* CoFe2Ni3Pt2 (Pmmm), at 8 GPa: DFT (PBEsol) electronic density of states near the Fermi level (within about 0.2 eV) 0.687 states/eV per atom, spin polarization near the Fermi level -41.37 %, maximum local spin moment 2.874 μB
* HfV2N (Cmmm): DFT (r2SCAN) electronic density of states near the Fermi level (within about 0.2 eV) 0.936 states/eV per atom, average Fermi velocity 2.105 10⁵ m/s
* Fe5ScTa4 (P4/mmm): WC electronic density of states near the Fermi level (within about 0.2 eV) 0.724 states/eV per atom, spin polarization near the Fermi level 67.90 %, maximum local spin moment 1.116 μB
* Ge (P6_3/mmc): DFT (PBEsol) electronic density of states near the Fermi level (within about 0.2 eV) 0.449 states/eV per atom, average Fermi velocity 12.54 10⁵ m/s